•N≡Ga3 dangling bond with an added F, near the interface of Al2SiO5 on GaN(0001), 1.2 Å deep in GaN, interface 2, N-face (000-1) GaN/Al2SiO5
functional: r²SCAN
remark: one site in one model; a lower structure may be missing; the passivant doesn't stay bonded at the defect; the defect moves or rebonds away from this site; its depth differs with its charge; the same calculation in HSE06 missed its lab check
transition level above valence band of GaN (-1/-2): 1.35 eV

Li+Al co-substituted rocksalt ZnO (cation-site fractions: 16.7% Li, 16.7% Al), zero external stress, random alloy modelled by one Zn32Li8Al8O48 SQS
functional: HSE06 on r2SCAN+rVV10 geometries
remark: the same calculation in r2SCAN+rVV10 missed its lab check
energy relative to the wurtzite phase: 116.2 meV per formula unit

GaN(10-10) with NH2 on every surface Ga and H on every surface N, one per atom, reaction NH2* + N2H4 → NHNH2* + NH3 (surface group's replacement), in-plane supercell area 0.99 nm²
functional: transition-state theory on HSE06-D3(BJ)//r2SCAN+rVV10
remark: not checked against measurements; a lower path may exist
log10 of the rate of crossing the barrier in s⁻¹ (from the gas at 1 Torr, per free site, 100 °C): -16.9
log10 of the rate of crossing the barrier in s⁻¹ (from the gas at 1 Torr, per free site, 200 °C): -13.1
log10 of the rate of crossing the barrier in s⁻¹ (from the gas at 1 Torr, per free site, 300 °C): -10.6
log10 of the rate of crossing the barrier in s⁻¹ (from the gas at 1 Torr, per free site, 400 °C): -8.8
log10 of the rate constant of crossing the barrier in s⁻¹ (from the adsorbed state, 100 °C): -12.7
log10 of the rate constant of crossing the barrier in s⁻¹ (from the adsorbed state, 200 °C): -7.4

MoOF4 + Si2Cl6 → MoO(SiCl3)F3 + SiCl3F (silylation, gas phase)
functional: PW6B95-D3(BJ)//ωB97X-D3(BJ)
remark: not checked against measurements
activation enthalpy at 298 K (from separated reactants, singlet path): 128.7 kJ/mol

aqueous oxidation of the Si-Si bond of SiH(OH)-SiH2 in the ring SiH(OH)(SiH2)5 (a cluster model of amorphous silicon) by HO2⁻, reactants plus 3 explicit H2O, etchant conc. 1 M, multistep oxidative route
functional: LC-ωPBE-D3(BJ)/SMD//B3LYP-D4
remark: this method missed its lab check
Gibbs energy barrier at 25 °C (largest rise from the reactants or any minimum reached first): 54.0 kJ/mol
log10 of the Eyring rate per bond in s⁻¹ (25 °C, 1 mol/L of etchant): 3.3

organosilicate glass (SiCOH) with one methyl group to three Si (modelled as Si30C10O55H30), one HCl molecule, at one cell's bottleneck, centred 1.07 Å from the nearest atom of the undisturbed glass, closest contact H to O 1.76 Å
functional: r2SCAN+rVV10
remark: the glass is a bond-switching model; one of the path's saddles is unconfirmed, so the barrier may be too low; the top is approximate, as no saddle converged
length of the hop over the barrier: 2.9 Å
largest net move of an atom of the glass in the hop over the barrier: 1.9 Å
barrier of that single hop from its shallower side (at coarser settings): 0.01 eV
barrier of that single hop from its deeper side (at coarser settings): 0.54 eV

Al2O3/As-terminated In0.5Ga0.5As(001), O atom (bonded to 3 Al at 1.76 to 1.87 Å; 3.2 Å from the defect's centre; 5.0 Å into the amorphous Al2O3 from the interface) at an O vacancy (charge 0; 2.8 Å into the amorphous Al2O3 from the interface) in a stack
functional: HSE06
remark: one small model of the interface; the alloy is an ordered stand-in
intrinsic-atomic-orbital (IAO) charge of O (ground state): -0.92 e

monoclinic HfO2 (#14), complex formed by an In-for-Hf substitution and a F-for-O substitution, 3-fold Hf-coordinated O site, mean distance 2.08 Å, total magnetic moment 1 μB for q = -1 and 0 μB for q = -2
functional: HISS
remark: one charge is never the lowest (negative U); it has rearranged away from the named sites
mass-weighted displacement ΔQ between the charge states (-1/-2): 12.85 amu^½ Å
largest displacement of an atom between the charge states (-1/-2): 1.71 Å